First-principles data

CaFe2Si2 (I4/mmm) / DFT-PBEsol / density ρ: 4.65 g/cm3 / density of states at the Fermi level: 0.74 per eV per atom
hexagonal OsB / r²SCAN+rVV10 / ωp,mid/ωp,max (principal values): 1
SrTiCl6 (R-3) / r²SCAN+rVV10 with independent particles and HSE06's gap / IPA optical dielectric constant: 3.87 / Abbe number (νd): 10.8 / polarization anisotropy of the absorption onset: 0.00 eV / theoretical maximum solar cell efficiency for a film 500 nm thick: 1.3 % / absorption coefficient at 589 nm: 0.00 per μm
LuTiNbO6 (Cm) / DFT-HSE06 / formation energy from the elements: -3.22 eV per atom
Li3CoF5 (P3) / r²SCAN+U / density ρ: 3.42 g/cm3 / energy relative to the most stable decomposition products: 26 meV/atom
BaPtS2 (Cmcm) / DFT-HSE06 / calculated band gap: 0.90 eV
RbNaTe (P-62m) / r²SCAN+rVV10 / binding energy of the lowest excitonic state corrected for screening by lattice polarisation: 0.0783 eV / ground-state exciton radius with lattice screening: 13.2 Å / phonon energy ħω below which 90% of the lattice screening arises: 20 meV / relative reduction in the lowest exciton's binding energy due to phonon screening: 46 % / direct-exciton binding energy Eb divided by the energy ħω of the highest polar modes: 3.90
Cs2RbAg3As2 (R-3m) / r²SCAN+rVV10 / magnetic moment per atom: 0.00 Bohr magnetons per atom